Calculated properties

When ordered Sc0.5In0.5N (P3m1) is calculated with r2SCAN, the electron effective mass is 0.61 electron masses.
When PbHgSSe (P3m1) is calculated with PBEsol, the volume is 31 Å³ per atom.
When O4PtRh (Cmmm) ([010] axis strained uniaxially by +0.75%) is calculated with PBEsol, the longest distance from Rh to its first shell of neighbours is 1.972 Å and the mean transverse strain is -0.123 %.
When PbPdCo2O4 (P2/m) (+0.75% uniaxial strain along [010]) is calculated with PBEsol, the volume is 11 Å³ per atom.
Measurements on unstrained Sb2S3 (Pnma) find a smallest direct gap of 1.72 eV (single crystal, direct, optical absorption). When diantimony trisulfide (C2/m) (-3% isotropic strain within the (001) plane) is calculated with vdW-DF-C09, the calculated smallest direct gap is 0.641 eV.
We ran PBE on a freestanding sheet of boron monoarsenide and found that its calculated smallest direct gap is 0.760 eV.
We ran PBEsol on a freestanding sheet of FeMnTe2 and found that its lattice constant a is 3.592 Å, its mean distance to the nearest neighbour is 2.545 Å, its height between the outermost atoms is 3.623 Å, its shortest distance from Fe to its first shell of neighbours is 2.540 Å and its longest distance from Fe to its first shell of neighbours is 2.551 Å.
In the lab, unstrained SiC (3C, F-43m) shows a smallest direct gap of 5.8 eV (X5v-X1c critical point transition, assigned with band calculation, reflectivity). When carborundum (R-3m) ([11-20] axis strained uniaxially by +0.8%) is calculated with PBE, the calculated smallest direct gap is 1.829 eV.